DFT results

Within r2SCAN, orthorhombic SrGe6N8 in Imm2 is found to have a shear elastic modulus of 73 GPa and a Young modulus of 182 GPa.
Within r2SCAN, tetragonal AlCoFe6 in P4/mmm is found to have a shear elastic modulus of 91 GPa and a Young modulus of 232 GPa.
Within r2SCAN, orthorhombic Zn2NiBa in Cmcm is found to have a shear elastic modulus of 25 GPa and a Young modulus of 64 GPa.
Within r2SCAN, beta-cadmium diphosphide in P4_32_12 is found to have a shear elastic modulus of 30 GPa and a Young modulus of 78 GPa.
cubic AlMg3N in Pm-3m was studied in r2SCAN, where its shear elastic modulus equals 57 GPa and its Young modulus equals 137 GPa.
trigonal ordered Hf0.5Zr1.5C in P-3m1 was studied in r2SCAN, where its shear elastic modulus equals 53.1 GPa and its Young modulus equals 139 GPa.
trigonal Mg3O5H4 in P-3m1 was studied in r2SCAN+rVV10, where its shear elastic modulus equals 45 GPa and its Young modulus equals 109 GPa.
trigonal ordered MoSe0.5S1.5 in P3m1 was studied in r2SCAN+rVV10, where its shear elastic modulus equals 39 GPa and its Young modulus equals 94 GPa.
AgAlS2 in P3m1 was studied in r2SCAN, where its shear elastic modulus equals 33 GPa and its Young modulus equals 88 GPa.
Y2Al in Pnma (no spin) was studied in r2SCAN, where its shear elastic modulus equals 31 GPa and its Young modulus equals 78.6 GPa.
Within r2SCAN+rVV10, orthorhombic phosphorus pentaselenide (P2Se5) in Fdd2 is found to have a shear elastic modulus of 6 GPa and a Young modulus of 16 GPa.
Within r2SCAN, cubic YSrBaSbO6 in F-43m is found to have a shear elastic modulus of 69 GPa and a Young modulus of 179 GPa.